Task: estimate the r²SCAN+rVV10 with independent particles and HSE06's gap, where absorption reaches 1 per μm result for RbKTe2 [Pbam] (remark: by direct transitions alone, 0.40 eV above the indirect gap).
Answer: photon energy at which the absorption coefficient reaches 1 μm⁻¹ 1.18 eV

Q: What does r²SCAN+rVV10 with independent particles and HSE06's gap, where absorption reaches 1 per μm give for Al₂Zn₅Mg₂O₁₄H₁₄Br₄Cl₂F₄ [P1] (remark: 0.44 eV above the gap)?
A: The photon energy at which the absorption coefficient reaches 1 μm⁻¹ is 3.77 eV.

Task: estimate the r²SCAN with independent particles and HSE06's gap, where absorption reaches 1 per μm result for Mg₂AsI₆Br [P-3].
Answer: photon energy at which the absorption coefficient reaches 1 μm⁻¹ 3.41 eV

Q: What does r²SCAN with independent particles and HSE06's gap, where absorption reaches 1 per μm give for Na4GaAlTa2O10 [Pmc21] (gap: HSE06, wavelength: 1550, thickness: 500) (remark: 0.57 eV above the gap)?
A: The photon energy at which the absorption coefficient reaches 1 μm⁻¹ is 4.59 eV.

Task: estimate the r²SCAN+rVV10 with independent particles and HSE06's gap, where absorption reaches 1 per μm result for VLiS₂ [P6₃/mmc] (remark: by direct transitions alone, 0.02 eV above the indirect gap).
Answer: photon energy at which the absorption coefficient reaches 1 μm⁻¹ 1.48 eV

Task: estimate the r²SCAN+rVV10 with independent particles and HSE06's gap, where absorption reaches 1 per μm result for Nb₂MgO₄ [Pmma] (remark: by direct transitions alone, 0.14 eV above the indirect gap).
Answer: photon energy at which the absorption coefficient reaches 1 μm⁻¹ 2.15 eV

Task: estimate the r²SCAN+rVV10 with independent particles and HSE06's gap, where absorption reaches 1 per μm result for NbOF [P63mc].
Answer: photon energy at which the absorption coefficient reaches 1 μm⁻¹ 1.91 eV

Q: What does r²SCAN with independent particles and HSE06's gap, where absorption reaches 1 per μm give for NbZn₂LaN₄ [P3₁21] (remark: by direct transitions alone, 0.44 eV above the indirect gap)?
A: The photon energy at which the absorption coefficient reaches 1 μm⁻¹ is 3.36 eV.

Task: estimate the r²SCAN with independent particles and HSE06's gap, where absorption reaches 1 per μm result for CuSbTeSe [P3m1] (remark: by direct transitions alone, 0.14 eV above the indirect gap).
Answer: photon energy at which the absorption coefficient reaches 1 μm⁻¹ 1.19 eV

Task: estimate the r²SCAN+D4 with independent particles and HSE06's gap, where absorption reaches 1 per μm result for Ga2Ge2SeS [P3m1] (remark: 0.48 eV above the gap).
Answer: photon energy at which the absorption coefficient reaches 1 μm⁻¹ 1.35 eV

Q: What does r²SCAN+U with independent particles and r²SCAN+U's gap, where absorption reaches 1 per μm give for Ti₃O₅ [C2/m] (remark: 0.38 eV above the gap)?
A: The photon energy at which the absorption coefficient reaches 1 μm⁻¹ is 0.95 eV.

Q: What does r²SCAN with independent particles and HSE06's gap, where absorption reaches 1 per μm give for Al₂ZnMgSb₂Te₂ [P2₁] (gap: HSE06, wavelength: 633, thickness: 500)?
A: The photon energy at which the absorption coefficient reaches 1 μm⁻¹ is 2.39 eV.

Task: estimate the r²SCAN with independent particles and r²SCANh's gap, where absorption reaches 1 per μm result for Ca3HgTi4O12 [P21/m] (gap: own, wavelength: 589, thickness: 500).
Answer: photon energy at which the absorption coefficient reaches 1 μm⁻¹ 3.77 eV

Q: What does r²SCAN+rVV10 with independent particles and HSE06's gap, where absorption reaches 1 per μm give for BaTb2S4 [Pnma] (remark: 0.77 eV above the gap)?
A: The photon energy at which the absorption coefficient reaches 1 μm⁻¹ is 3.35 eV.

Q: What does r²SCAN+U with independent particles and r²SCAN+U's gap, where absorption reaches 1 per μm give for 2H-FeCuO₂ [P6₃/mmc] (remark: by direct transitions alone, 0.10 eV above the indirect gap)?
A: The photon energy at which the absorption coefficient reaches 1 μm⁻¹ is 1.14 eV.

Task: estimate the r²SCAN with independent particles and HSE06's gap, where absorption reaches 1 per μm result for TiHfTl₄O₆ [Amm2] (remark: 1.33 eV above the gap).
Answer: photon energy at which the absorption coefficient reaches 1 μm⁻¹ 3.64 eV